First-principles data

RuCpEt(CO)2 adsorbed on bare β-Mo2N(001), non-dissociative adsorption, θ = 0.69 nm⁻² by vdW-DF2 (remark: the same calculation in r2SCAN+rVV10 missed its lab check; partly dissociated, with a bond stretched by over 18%; the surface is metastable, as it has a lower form) => adsorption energy (negative if bound) -1.34 eV
SiMe3Cl adsorbed on bare Ge(100), with buckled dimers (p(2×2)), non-dissociative adsorption, θ = 0.78 nm⁻² by HSE06-D3//r²SCAN+rVV10 (remark: the same calculation in r2SCAN+rVV10 missed its lab check) => adsorption energy (negative if bound) -0.74 eV